Simulation summary

LAK predicts that skutterudite-type NiSb3 (r2SCAN structure) has a specific Sharvin conductance, (001) plane of 0.417 ×10¹⁵ S/m², a specific Sharvin conductance, (110) plane of 0.445 ×10¹⁵ S/m² and a specific Sharvin conductance, (111) plane of 0.453 ×10¹⁵ S/m².